Computed values

## In4AlSbAs6 (#21)
DFT (PBE) results
formation energy: -0.2 eV/atom

## Sr2TiZrO6 (P4/mmm)
r2SCAN+rVV10 results
remark: doubtful: it includes the strain energy of another functional's geometry
formation energy: -3.6 eV/atom